DFT results

r2SCAN run on SiO2 [Cc], (001) surface, ending in half a plane of O over Si, O and O, from the bulk band edges finished: ionization potential (IP) = 10.53 eV [lab value: SiO2 (amorphous): ionisation energy = 9.4 eV]
r2SCAN run on orthorhombic Pb(OH)Cl [Pnma], (001) surface plane, top layer Cl, then H, from the bulk band edges finished: ionization potential (IP) = 6.41 eV
r2SCAN run on trigonal Ca3Cu2Zn2P4 [P-3m1], (0001) surface plane, top layer Zn, then P, from the bulk band edges finished: ionization potential (IP) = 3.68 eV
r2SCAN run on MgAlBO4 [Pnma], (121) surface, ending in half a plane of O over 3 O, from the bulk band edges finished: ionization potential (IP) = 8.22 eV
r2SCAN+rVV10 run on tetragonal AgAl3As2Te2 [P-4m2], (114) surface plane, top layer AlAsTe, then AgAl, from the bulk band edges finished: ionization potential (IP) = 4.98 eV
r2SCAN run on orthorhombic Ba2Si [Pnma], (100) surface plane, top layer Ba, then Ba and 2 Si, from the bulk band edges (remark: The ionisation energy lies outside the usual range, so it may be wrong) finished: ionization potential (IP) = 1.75 eV
HSE06 run on monoclinic SnC2O4 [C2/c], (10-1) surface plane, top layer O, then O and C, from the bulk band edges finished: ionization potential (IP) = 7.61 eV
HSE06 run on cubic Pb2ScTaO6, (110) surface plane, top layer a half layer of O, then Pb2ScTaO2, from the bulk band edges finished: ionization potential (IP) = 6.53 eV
HSE06 run on Ruddlesden–Popper Sr3Ti2O7 [I4/mmm], (001) surface, ending in O over Sr, from the bulk band edges finished: ionization potential (IP) = 4.64 eV
HSE06 run on orthorhombic Sr2BN2Cl [Pnma], (100) surface plane, top layer Cl, then Sr, from the bulk band edges finished: ionization potential (IP) = 4.73 eV
r2SCAN run on Ca2SnO2S2 [C2/m], (111) surface, ending in O over S, from the bulk band edges finished: ionization potential (IP) = 5.42 eV
r2SCAN run on Tl2Zn(SO4)2·6H2O [P21/c], (001) surface, ending in H (out of OH2) over half a plane of H, OH (out of OH2), 2 O, H, Tl, O, SH, O, O, H, ZnO2, H, O, O, SH, O, Tl, H, 2 O, OH2, 2 H, OH2 and 2 O, from the bulk band edges finished: ionization potential (IP) = 6.76 eV
r2SCAN run on cubic Be3N2 [Ia-3], (110) surface plane, top layer Be6N4, then Be2N, from the bulk band edges finished: ionization potential (IP) = 5.36 eV
HSE06 run on monoclinic Gd(SO4)(OH) [P2_1/c], (001) surface plane, top layer O, then H, 2 O and S, from the bulk band edges finished: ionization potential (IP) = 9.20 eV
HSE06 run on chalcopyrite GaSb0.5As0.5, (101) surface plane, top layer a half layer of Ga, then Sb, from the bulk band edges finished: ionization potential (IP) = 4.97 eV
r2SCAN run on NZP-type CaTi4(PO4)6, (10-14) surface plane, top layer O, then Ti2O3, O and PO, from the bulk band edges finished: ionization potential (IP) = 7.87 eV